[rev-vdW-DF2] SnZnS2 (P-6m2), at 0.5 GPa: mean electron mass = 0.57 electron masses
[revPBE] AuBiSSe (R3m), at 3 GPa: mean electron mass = 0.23 electron masses
[GGA-PBE] Mg2Zn3O5 (R-3m), +2% uniaxial strain along [11-20], other dimensions held: mean electron mass = 0.24 electron masses
[GGA-PBE] Ge3Si3N8 (R3), +1% uniaxial strain along [0001]: mean electron mass = 0.33 electron masses
[PBE+D3] GeSi2O6 (C2), -3% biaxial strain in the (001) plane: mean electron mass = 0.52 electron masses
[GGA-PBEsol] InAlO3 (R-3c): mean electron mass = 0.28 electron masses
[revPBE] BePdF6 (R-3), -3.6% biaxial strain in the (0001) plane, other dimensions held (remark: doubtful): mean electron mass = 3.29 electron masses
[GGA-PBEsol] CdSe (cadmium selenide) (P63mc): mean electron mass = 0.05 electron masses [expt.: CdSe (wurtzite, P63mc): electron mass 0.13 m_e (300 K)]